Calculated properties

One impact of a neutral 50 eV Ar atom on α-quartz SiO2(0001), geminal silanol density 9.7 nm⁻², loaded with 2.8 nm⁻² HCl (incident along the normal, on a line that passes 1.88 Å from Cl 2.1 Å above the top and 0.48 Å from H 0.6 Å above the top, slab at 0 K, at the moment of the greatest force on the projectile) was studied in r2SCAN molecular dynamics (remark: the slab is thin for this impact; one trajectory, not a mean), where its projectile depth d below the host's uppermost atom (d < 0 above it) equals -1.09 Å.
Within r2SCAN molecular dynamics, one impact of a neutral 25 eV Ar atom on hydroxylated monoclinic HfO2(-111), with 2.3 terminal OH and 2.3 bridging OH per nm² (incident along the normal, aimed at a point 0.1 Å from the highest Hf atom, on a line that passes 1.78 Å from O 0.7 Å below the top and 0.10 Å from Hf 1.7 Å below the top, slab at 0 K, depths below the host's highest atom, negative above it) (remark: one trajectory, not a mean) is found to have a projectile depth after 1.2 fs of -2.68 Å, a projectile depth after 7.1 fs of -2.03 Å, a projectile depth after 13 fs of -1.38 Å, a projectile depth after 18.9 fs of -0.73 Å, a projectile depth after 26.2 fs of -0.02 Å and a projectile depth after 30.2 fs of 0.20 Å.
One impact of a neutral 25 eV Cl atom on bare amorphous InGaZnO4 (incident along the normal, on a line that passes 0.86 Å from O 2.0 Å below the top and 1.02 Å from Zn 2.0 Å below the top, slab at 0 K, depths below the host's highest atom, negative above it) was studied in r2SCAN molecular dynamics (remark: one trajectory, not a mean; a learned potential made the glass), where its projectile depth after 0.8 fs equals -1.71 Å, its projectile depth after 6.1 fs equals -1.08 Å, its projectile depth after 11.5 fs equals -0.45 Å, its projectile depth after 16.8 fs equals 0.18 Å, its projectile depth after 22.5 fs equals 0.80 Å and its projectile depth after 25.6 fs equals 1.06 Å.
Within r2SCAN molecular dynamics, one impact of a neutral 50 eV Ar atom on H-passivated Si(111) (one H per top Si) after 7.8 per nm² of H-to-F exchange (incident along the normal, aimed at a point 0.1 Å from the highest Si atom, on a line that passes 0.10 Å from F 1.6 Å above the top and 0.10 Å from Si at the top, slab at 0 K, depths below the host's highest atom, negative above it) (remark: the slab is thin for this impact; one trajectory, not a mean) is found to have a projectile depth after 44.5 fs of -2.12 Å, a projectile depth after 69.6 fs of -2.15 Å, a projectile depth after 99.3 fs of -2.30 Å, a projectile depth after 136.9 fs of -2.71 Å, a projectile depth after 206.4 fs of -3.74 Å and a projectile depth after 241 fs of -4.31 Å.
One impact of a neutral 25 eV H atom on monolayer hexagonal BN (h-BN), freestanding (incident along the normal, on a line that passes 0.71 Å from B at the top and 0.73 Å from N at the top, slab at 0 K, depths below the host's highest atom, negative above it) was studied in r2SCAN molecular dynamics (remark: one trajectory, not a mean), where its projectile depth after 5.3 fs equals 0.37 Å, its projectile depth after 6.4 fs equals 1.00 Å, its projectile depth after 7.4 fs equals 1.62 Å, its projectile depth after 8.4 fs equals 2.25 Å and its projectile depth after 9.4 fs equals 2.87 Å.
Within r2SCAN molecular dynamics, one impact of a neutral 15 eV Ar atom on monolayer of WS2 (incident along the normal, aimed at a point 0.1 Å from the highest atom, which is S, on a line that passes 0.10 Å from S at the top and 1.73 Å from W 1.6 Å below the top, slab at 0 K, depths below the host's highest atom, negative above it) (remark: one trajectory, not a mean) is found to have a projectile depth after 81.5 fs of -1.92 Å, a projectile depth after 96.8 fs of -2.57 Å and a projectile depth after 110.6 fs of -3.22 Å.
Within r2SCAN molecular dynamics, one impact of a neutral 50 eV Ar atom on (2×1)-O phase on Mo(110), with half a monolayer of O in threefold hollow sites (incident at 30° from the normal, on a line that passes 0.18 Å from Mo at the top and 1.82 Å from O 1.1 Å above the top, slab at 0 K, depths below the host's highest atom, negative above it) (remark: one trajectory, not a mean) is found to have a projectile depth after 0.8 fs of -4.10 Å, a projectile depth after 5 fs of -3.54 Å, a projectile depth after 9.2 fs of -2.98 Å, a projectile depth after 13.4 fs of -2.42 Å, a projectile depth after 17.6 fs of -1.86 Å and a projectile depth after 22.8 fs of -1.26 Å.
Within r2SCAN molecular dynamics, one impact of a neutral 35 eV Ar atom on ML WSe2 (incident along the normal, on a line that passes 0.51 Å from Se at the top and 1.48 Å from W 1.7 Å below the top, slab at 0 K, depths below the host's highest atom, negative above it) (remark: one trajectory, not a mean) is found to have a projectile depth after 1 fs of -3.82 Å, a projectile depth after 6 fs of -3.17 Å, a projectile depth after 11 fs of -2.52 Å, a projectile depth after 16.2 fs of -1.88 Å, a projectile depth after 23.9 fs of -1.18 Å and a projectile depth after 34.7 fs of -1.15 Å.